First-principles data

When orthorhombic TlCuZrSe2S in Cmcm is calculated with DFT-r2SCAN, the electron density-of-states effective mass is 0.87 m_e, the electron effective density of states (Nc) at 300 K is 2e+19 per cm³, the CB1–CB2 separation is 0.04 eV, the effective mass of holes is 0.61 m_e, the valence band DOS mass is 1.7 m_e and the effective valence band density of states (300 K) is 5.7e+19 per cm³.
We ran r2SCAN+rVV10 on 2H-NbSe2 in P63/mmc and found that its interband imaginary permittivity ε″ at 3 eV is 8.3 and its interband imaginary permittivity ε″ at 5 eV is 13.